Calculated properties

Task: estimate the r2SCAN+U result for triclinic AgCu2GeF8 (P-1, #2).
Answer: N_4d(EF) of Ag in states/(eV·Ag atom) 0.086, N_3d(EF) of Cu in states/(eV·Cu atom) 2.09, N_4s(EF) of Ge in states/(eV·Ge atom) 0.016, N_4p(EF) of Ge in states/(eV·Ge atom) 0.011 and N_2p(EF) of F in states/(eV·F atom) 0.088

Task: estimate the r²SCAN result for tetragonal Hf-Nb-Zn compound Hf4NbZn5 (P4/mmm, #123).
Answer: N_5d(EF) of Hf in states/(eV·Hf atom) 0.35, N_4d(EF) of Nb in states/(eV·Nb atom) 0.39 and N_3d(EF) of Zn in states/(eV·Zn atom) 0.007

Task: estimate the r²SCAN result for hexagonal Y-Mg-Pd compound YMg3Pd2 (P6/mmm, #191).
Answer: N_4d(EF) of Y in states/(eV·Y atom) 1.26 and N_4d(EF) of Pd in states/(eV·Pd atom) 0.11

Task: estimate the r²SCAN result for La2ScRh3Sb4 (P-4m2).
Answer: N_5d(EF) of La in states/(eV·La atom) 0.40, N_4f(EF) of La in states/(eV·La atom) 0.095, N_3d(EF) of Sc in states/(eV·Sc atom) 0.77, N_4d(EF) of Rh in states/(eV·Rh atom) 0.48, N_5s(EF) of Sb in states/(eV·Sb atom) 0.031 and N_5p(EF) of Sb in states/(eV·Sb atom) 0.22

Q: What does r²SCAN give for rhombohedral La-Mg-Zn compound La2MgZn16 (R3m, #160)?
A: The N_5d(EF) of La in states/(eV·La atom) is 0.65, the N_4f(EF) of La in states/(eV·La atom) is 0.078 and the N_3d(EF) of Zn in states/(eV·Zn atom) is 0.005.

Task: estimate the r²SCAN result for tetragonal ordered Mg0.25Zn0.75Au (P4/mmm, #123).
Answer: N_5d(EF) of Au in states/(eV·Au atom) 0.051 and N_3d(EF) of Zn in states/(eV·Zn atom) 0.005

Q: What does r²SCAN give for orthorhombic Zr-Ti-Co compound ZrTi7Co5 (Imm2, #44)?
A: The N_4d(EF) of Zr in states/(eV·Zr atom) is 1.03, the N_3d(EF) of Ti in states/(eV·Ti atom) is 1.10 and the N_3d(EF) of Co in states/(eV·Co atom) is 0.62.

Task: estimate the r²SCAN result for tetragonal Y-Ru-Cu-Ga compound Y2RuCu3Ga4 (P-4m2, #115).
Answer: N_4d(EF) of Y in states/(eV·Y atom) 0.63, N_4d(EF) of Ru in states/(eV·Ru atom) 0.68, N_3d(EF) of Cu in states/(eV·Cu atom) 0.079, N_4s(EF) of Ga in states/(eV·Ga atom) 0.030 and N_4p(EF) of Ga in states/(eV·Ga atom) 0.31

Q: What does r²SCAN give for monoclinic Cu-Ag-Au compound CuAgAu4 (C2/m, #12)?
A: The N_3d(EF) of Cu in states/(eV·Cu atom) is 0.098, the N_4d(EF) of Ag in states/(eV·Ag atom) is 0.053 and the N_5d(EF) of Au in states/(eV·Au atom) is 0.073.

Q: What does r²SCAN give for Ni6ZnB3 (Cmc21)?
A: The N_3d(EF) of Ni in states/(eV·Ni atom) is 0.41, the N_3d(EF) of Zn in states/(eV·Zn atom) is 0.012 and the N_2p(EF) of B in states/(eV·B atom) is 0.24.

Q: What does r²SCAN give for cubic La-Mg-Ag-Ga compound LaMgAgGa (F-43m, #216)?
A: The N_5d(EF) of La in states/(eV·La atom) is 0.67, the N_4f(EF) of La in states/(eV·La atom) is 0.10, the N_4d(EF) of Ag in states/(eV·Ag atom) is 0.042, the N_4s(EF) of Ga in states/(eV·Ga atom) is 0.024 and the N_4p(EF) of Ga in states/(eV·Ga atom) is 0.49.

Q: What does r²SCAN give for tetragonal La-In-Ga compound LaInGa2 (P4/mmm, #123)?
A: The N_5d(EF) of La in states/(eV·La atom) is 0.55, the N_4f(EF) of La in states/(eV·La atom) is 0.12, the N_5s(EF) of In in states/(eV·In atom) is 0.071, the N_5p(EF) of In in states/(eV·In atom) is 0.28, the N_4s(EF) of Ga in states/(eV·Ga atom) is 0.084 and the N_4p(EF) of Ga in states/(eV·Ga atom) is 0.32.

Task: estimate the r²SCAN result for Pd4CuAu3 (I4/mmm).
Answer: N_4d(EF) of Pd in states/(eV·Pd atom) 0.61, N_3d(EF) of Cu in states/(eV·Cu atom) 0.18 and N_5d(EF) of Au in states/(eV·Au atom) 0.15

Task: estimate the r²SCAN result for cubic V-Fe-In compound V6FeIn (Pm-3, #200).
Answer: N_3d(EF) of V in states/(eV·V atom) 0.72, N_3d(EF) of Fe in states/(eV·Fe atom) 0.48, N_5s(EF) of In in states/(eV·In atom) 0.012 and N_5p(EF) of In in states/(eV·In atom) 0.083

Q: What does r2SCAN+rVV10 give for rhombohedral lanthanum yttrium selenide (La3Y2Se6) (R-3m, #166)?
A: The N_5d(EF) of La in states/(eV·La atom) is 0.96, the N_4f(EF) of La in states/(eV·La atom) is 0.21, the N_4d(EF) of Y in states/(eV·Y atom) is 0.096 and the N_4p(EF) of Se in states/(eV·Se atom) is 0.066.

Q: What does r²SCAN give for MnAg3Zn12 (P4/mmm)?
A: The N_3d(EF) of Mn in states/(eV·Mn atom) is 0.71, the N_4d(EF) of Ag in states/(eV·Ag atom) is 0.036 and the N_3d(EF) of Zn in states/(eV·Zn atom) is 0.006.